Calculated properties

| formula | space group | functional | result |
|---|---|---|---|
| Gd2PdPt3Sn2 | No. 156 | r²SCAN | magnetization 1.02 T; P(EF) -5 % |
| LiCaOCl | No. 186 | HSE06 | theoretical lowest direct bandgap 6.02 eV; theoretical E_gap with SO coupling 5.73 eV |
| Na4Ce3SnS8 | No. 166 | r²SCAN | N_5d(EF) of Ce in states/(eV·Ce atom) 0.048; N_4f(EF) of Ce in states/(eV·Ce atom) 4.79; N_5s(EF) of Sn in states/(eV·Sn atom) 0.39; N_5p(EF) of Sn in states/(eV·Sn atom) 0.005; N_3p(EF) of S in states/(eV·S atom) 0.086 |
| IrBr2Cl | No. 12 | r2SCAN+rVV10 | nearest-neighbour bond length d(Ir–Cl) 2.37 Å; nearest-neighbour bond length d(Ir–Br) 2.48 Å |
| Ca3BiP | No. 10 | r2SCAN+rVV10 | N_3d(EF) of Ca in states/(eV·Ca atom) 0.010; N_6s(EF) of Bi in states/(eV·Bi atom) 0.001; N_6p(EF) of Bi in states/(eV·Bi atom) 0.018; N_3p(EF) of P in states/(eV·P atom) 0.006 |
| BaSrMg2 | No. 225 | r²SCAN | barium 5p occupation number per atom 6.0; occupied Ba 5p band centre relative to EF -14.09 eV |
| Sc3Rh4Sb | No. 166 | r²SCAN | theoretical Eg 0.00 eV |
| SrNb4O6 | No. 123 | r²SCAN | niobium 4d occupation number per atom 3.4; occupied Nb 4d band centre relative to EF -3.74 eV; oxygen 2p occupation number per atom 4.9; occupied O 2p band centre relative to EF -5.96 eV |